First-principles data

rev-vdW-DF2 gives a 4-atom Sb cluster on bare MgO(100) (unreacted with the surface) (remark: the same calculation in r2SCAN+rVV10 missed its lab check) a relative energy of the upright or heaped isomer with respect to the flat-lying isomer of -1.37 eV. PBEsol predicts that an adsorbed zinc cluster of 6 atoms on clean TiC(100) (prior to any reaction with the substrate) (remark: the same calculation in r2SCAN+rVV10 missed its lab check; a larger cell may hold a lower, longer shape) has a relative energy of the upright or heaped isomer with respect to the flat-lying isomer of 0.04 eV. RPBE predicts that a 3-atom Pd cluster on bare RuO2(110) (unreacted with the surface) (remark: the same calculation in r2SCAN+rVV10 missed its lab check; the slab's magnetism may be an artefact) has a relative energy of the upright or heaped isomer with respect to the flat-lying isomer of 0.71 eV. HSE06+D3(BJ)//r²SCAN+rVV10 predicts that a 4-atom Nb cluster on bare β-Si3N4(0001) (unreacted with the surface) (remark: the same calculation in r2SCAN+rVV10 missed its lab check; an atom lies within the surface; the surface is metastable, as it has a lower form) has a relative energy of the upright or heaped isomer with respect to the flat-lying isomer of -0.62 eV. r²SCAN+rVV10 gives Pt_4 on a bare (110)-oriented rutile TiO₂ substrate (prior to any reaction with the substrate) (remark: this method missed its lab check; depends on the slab's thickness) a relative energy of the upright or heaped isomer with respect to the flat-lying isomer of -0.01 eV. r²SCAN+rVV10 gives a 6-atom Ti cluster on Ag(111) (unreacted with the surface) (remark: this method missed its lab check; rests on an intact structure that is metastable against reacting with the surface) a relative energy of the upright or heaped isomer with respect to the flat-lying isomer of -0.61 eV. r²SCAN+rVV10 gives a 5-atom Bi cluster on bare Si(100), with buckled dimers (p(2×2)) (unreacted with the surface) (remark: this method missed its lab check) a relative energy of the upright or heaped isomer with respect to the flat-lying isomer of 0.88 eV. PBEsol gives In_3 on clean Ge(100)-p(2×2) with buckled dimers (prior to any reaction with the substrate) (remark: the same calculation in r2SCAN+rVV10 missed its lab check; may include a change of the surface itself) a relative energy of the upright or heaped isomer with respect to the flat-lying isomer of 1.17 eV. r²SCAN+rVV10 gives a 5-atom Al cluster on bare CoSi2(111), ending in a Si-Co-Si trilayer (unreacted with the surface) (remark: this method missed its lab check; the flat form isn't level) a relative energy of the upright or heaped isomer with respect to the flat-lying isomer of 1.30 eV. RPBE gives a 2-atom Zn cluster on Ir(111) (unreacted with the surface) (remark: the same calculation in r2SCAN+rVV10 missed its lab check) a relative energy of the upright or heaped isomer with respect to the flat-lying isomer of 0.74 eV. HSE06+D3(BJ)//r²SCAN+rVV10 predicts that the Ni_2 cluster on α-cristobalite SiO₂(101) (2.4 OSiMe3/nm², 2.4 OH/nm²) (prior to any reaction with the substrate) (remark: the same calculation in r2SCAN+rVV10 missed its lab check; an atom lies within the surface; rests on an intact structure that is metastable against reacting with the surface) has a relative energy of the upright or heaped isomer with respect to the flat-lying isomer of 0.25 eV. RPBE gives a 4-atom Co cluster on bare RuAl(110) (unreacted with the surface) (remark: the same calculation in r2SCAN+rVV10 missed its lab check; a larger cell may hold a lower, longer shape) a relative energy of the upright or heaped isomer with respect to the flat-lying isomer of 1.11 eV. PBEsol predicts that a 5-atom W cluster on bare hexagonal La₂O₃(0001) (prior to any reaction with the substrate) (remark: the same calculation in r2SCAN+rVV10 missed its lab check; the flat form isn't level) has a relative energy of the upright or heaped isomer with respect to the flat-lying isomer of -0.47 eV. r²SCAN+rVV10 gives a 6-atom Mg cluster on Ru(0001) covered by a full monolayer of H in fcc hollow sites (prior to any reaction with the substrate) (remark: this method missed its lab check) a relative energy of the upright or heaped isomer with respect to the flat-lying isomer of 0.30 eV. r²SCAN+rVV10 gives a 3-atom Mo cluster on TiN(111), with a full layer of NH in the places of the next N (unreacted with the surface) (remark: this method missed its lab check; rests on an intact structure that is metastable against reacting with the surface; an idealized termination) a relative energy of the upright or heaped isomer with respect to the flat-lying isomer of -0.33 eV. HSE06+D3(BJ)//r²SCAN+rVV10 predicts that the Pd_4 cluster on a 1T-HfS₂ monolayer (prior to any reaction with the substrate) (remark: the same calculation in r2SCAN+rVV10 missed its lab check) has a relative energy of the upright or heaped isomer with respect to the flat-lying isomer of 1.53 eV.